First-principles data

Compound & Symmetry & Case & experimental value & Theory & Remark & Result \\
\hline
PbTeO3(100) surface & P41, tetragonal & terminated by O over O and Pb2Te2, from the bulk band edges & - & HSE & - & CBM depth below vacuum 2.4 eV \\
Bi2MgO4 & C2/m & (001) surface, ending in O over Bi & - & r²SCAN & - & E_surf 0.2 J m⁻² \\
Cd2ZnSe3 & Imm2, orthorhombic & v_Zn center & - & r2SCAN+rVV10 with HSE06 band edges & - & free-to-bound emission linewidth at 300 K (electron capture in charge state -1) 0.37 eV \\
KScO2 & R-3m, rhombohedral & F_O center, at the allowed chemical potentials that minimize its formation energy & - & r2SCAN with HSE06 band edges & further charges may be stable & charge-state +1 formation energy (EF at the VB maximum) -2.92 eV; charge-state 0 formation energy (EF at the VB maximum) 2.03 eV \\
Na8GeAs4 & Fd-3m, cubic & Mg_Na center, Wyckoff position 16c at (0, 0, 0), growth conditions giving the defect its lowest formation energy & - & r2SCAN with HSE06 band edges & - & charge-state +1 formation energy (EF at the VB maximum) 0.12 eV; charge-state 0 formation energy (EF at the VB maximum) 0.81 eV \\
CoGa3(111) surface & P42/mnm, tetragonal & terminated by half a plane of Ga over Ga & - & r²SCAN & - & E_surf 1.1 J m⁻² \\
CuSi2P3 & Cc & P on Si's site, site 4a at 0.48 0.08 0.5 & - & r2SCAN with HSE06 band edges & - & ε(+1/0) − Ev 0.95 eV; Ec − ε(+1/0) 0.03 eV \\
Ge5TeSe4 & C2/m & (101) surface, ending in Ge5TeSe4 over Ge5TeSe4, from the bulk band edges & - & HSE & - & ionization energy 4.0 eV \\
ZnInGaO4 & R3m & K on In's site, in the growth that favours it most & - & r2SCAN with HSE06 band edges & further charges may be stable & charge-state -1 formation energy (EF at the VB maximum) 5.98 eV; charge-state -2 formation energy (EF at the VB maximum) 7.20 eV \\
magnetoplumbite-type SrAl12O19(10-13) surface & - & terminated by Al (out of 3 Al) over half a plane of O and Al3O4, from the bulk band edges & - & r²SCAN & - & CBM depth below vacuum 0.9 eV \\
CaBi2O4 & C2/c, monoclinic & v_O center, 8f lattice site located at 0.1, 0.06, 0.28 & - & HSE & further charges may be stable & ε(+2/+1) − Ev 2.48 eV; Ec − ε(+2/+1) 1.19 eV; ε(+1/0) − Ev 2.50 eV; Ec − ε(+1/0) 1.16 eV \\
C40 TiSi2 & P6222 & (10-10) surface, ending in Ti over 2 Si & TiSi2 (Fddd): work function = 4 eV & r²SCAN & - & E_vac − EF 3.2 eV \\
Sr2FeO3Br(001) surface & P4/nmm, tetragonal & terminated by Br over Sr, from the bulk band edges & - & HSE & - & ionization energy 7.2 eV \\
ZrSiO4 & I41/amd & N on O's site next to P on Si's site & - & HSE & - & ε(+2/+1) − Ev 1.06 eV; Ec − ε(+2/+1) 5.39 eV; ε(+1/0) − Ev 1.68 eV; Ec − ε(+1/0) 4.77 eV; ε(0/−2) − Ev 6.01 eV; Ec − ε(0/−2) 0.44 eV \\
Mg3HgTe4 & P-43m, cubic & v_Hg center, at the allowed chemical potentials that minimize its formation energy & - & r2SCAN+rVV10 with HSE06 band edges & - & energy of defect formation with the Fermi level at the gap centre 1.77 eV \\
Sr2IrC & Immm, orthorhombic & - & - & r2SCAN+rVV10 & - & atomic volume 29 A^3/atom \\